formula  system  theory  remark  mean energy of the lowest V d resonance in the majority spin channel of the conduction band relative to the VBM [eV]  bottom edge of the lowest V d level (majority spin) in the CB relative to the VBM [eV]  E_top − E_VBM of the lowest majority-spin V d resonance in the conduction band [eV]  occupancy of the lowest majority-spin V d resonance in the conduction band [%]  V character of the lowest majority spin V d-derived conduction-band level [%]
monoclinic β polymorph of Ga₂O₃ (C2/m) with Ga-site V doping (site fraction 8.33%, dopant density 3.2×10²¹/cm³)  uncharged dopants in a regular array, each next to 6 oxygen atoms, r2SCAN lattice as before doping, SOC ignored  r2SCAN  not checked against measurements  3.47  3.41  3.54  0.0  86
3C-SiC:V (F-43m, 1.56% of Si sites, [V] = 7.6×10²⁰ cm⁻³)  ordered doping, neutral -42m-symmetry centers, lattice parameters constrained to undoped r2SCAN values, excluding spin-orbit coupling  r2SCAN  not checked against measurements; another form is close in energy, and other methods may prefer it  1.86  1.79  1.90  0.0  84